Formula, Symmetry, System, Theory, Remark, Result
SnGeS2Se2, P2/m, "free-standing 2D crystal, 1 layer thick", r²SCAN+D3(BJ), -, CBM depth below vacuum 5.6 eV
Si7C5Ge2, P1, "neutral vacant Ge site (site 1 of 2), vs. pure elements, 28 atoms/cell", PBE, -, defect formation energy 0.6 eV
SnSiGe2, Pmn21, "neutral native Ge interstitial, vs. pure elements, 32 atoms/cell", MACE-MPA-0 (machine-learned potential), -, defect formation energy 2.2 eV
TaWN2, Cm, -, r2SCAN, doubtful: it includes the strain energy of another functional's geometry, formation energy per atom -0.5 eV per atom